crystal  symmetry  system  theory  remark  result
Pt5Pd  #123  (110) surface plane, 3.9 Å slab  GAM  -  vacuum work function 5.40 eV
Ba3Mg4Au4  #71  -  DFT (r2SCAN)  -  formation energy per atom -0.62 eV/atom
B3N2As  #119  (100) surface plane, 5.7 Å slab  PBEsol+D3(BJ)  doubtful  vacuum work function 4.05 eV
Be2H3BO5  #1  neutral H vacancy (site 1 of 3), 33-atom cell, chemical potentials of the pure elements  rVV10  -  E_form 3.08 eV
Ca3MgIn  #63  (001) surface plane, 10.9 Å slab  PET-OMAD-S (machine-learned potential)  -  surface energy γ 0.54 J/m^2
Pt3ZrTeSe7  P3m1  Br substituting for Se (site 7 of 7), 1 in 21  r2SCAN+D3(BJ)  -  lattice parameter along the a axis 3.777 angstrom; c-axis length 22.47 angstrom; ⟨d⟩ from the doped site to its 3 NNs 2.705 angstrom; relative change in mean atomic volume 1.370 %
Ba2YPdO6  #225  -  optB86b-vdW  -  electronic DOS in a window of about ±0.4 eV centered on the Fermi energy 0.779 states/eV per atom
Y2Co4Si3P  #99  neutral H at an interstitial site, 40 atoms per supercell  DFT (PBEsol)  -  maximum host-atom displacement Δr_max 0.059 angstrom
NiCuAl3  #156  neutral Ni vacancy, 30-atom cell, chemical potentials of the pure elements  vdW-DF-C09  doubtful: it includes the strain energy of another functional's geometry  E_form 2.13 eV
BaBi5  Immm  (100) surface, 5.1 Å film  WC  doubtful: it includes the strain energy of another functional's geometry  surface energy γ 0.31 J/m^2
CrFeCo2  #119  (100) surface plane, 3.5 Å slab  DFT (LDA)  doubtful: it includes the strain energy of another functional's geometry  surface energy γ 4.09 J/m^2
Pb2CdSTe2  P-3m1  (11-20) surface, 13.0 Å film  MS1  doubtful: the cells may differ in a second way, such as a distortion that only some of them made, so their differences needn't come from the stated change  conduction band minimum below the vacuum level 3.88 eV
PbTe2  #140  (100) surface plane, 10.3 Å slab  hybrid DFT (HSE06)  doubtful  calculated minimum direct band gap 0.551 eV
TiSnPtS6  #146  -  rVV10  -  volume per atom 21.4 Å³/atom
Ag3BrI2  #44  (010) surface plane, 13.5 Å slab  HSEsol  -  ionisation energy 6.70 eV
Rb2CoF4  #139  (001) surface plane, 13.7 Å slab  PBEsol+DMFT  -  maximum PM-phase persistent d-shell moment 2.930 μ_B; max. instantaneous d moment 2.942 μ_B